Computed values

Calculations on GeZrO4 (Cmmm) with PBEsol yield a hole eff. mass (directional harmonic avg.) of 1.732 m0.
Calculations on Co3LuB2 (P6/mmm) with PBE yield a formation energy per atom of -0.54 eV atom⁻¹.
Calculations on LaNi2BO6 (R32) with MACE-MPA-0 (machine-learned potential) (remark: doubtful: it relaxed to a cell whose proportions differ from the given one's by over 8%) yield a V/N of 11.1 Å³/atom.
Calculations on FeBiLaScO6 (R3) (+0.8% biaxial strain in the (0001) plane) with PBE yield a total magnetic moment per atom of 0.50 μB/atom.